## 6-layer MoS2 film with stacking AbA BcB AbA CaC BcB CaC, lettered from the bottom, stacking order: bottom → top, anions: uppercase
DFT-LDA results
remark: not checked against measurements
VBM energy with the top-side vacuum level set to zero: -5.310 eV
conduction band edge with respect to the vacuum level above the slab: -4.610 eV

## bilayer of HfSSe (Se-Hf-S from the bottom) on HfSSe (S-Hf-Se from the bottom) in AbC AcB stacking, stacking order: bottom → top, anions: uppercase
optB86b-vdW results
remark: not checked against measurements
VBM energy with the top-side vacuum level set to zero: -5.777 eV
conduction band edge with respect to the vacuum level above the slab: -5.159 eV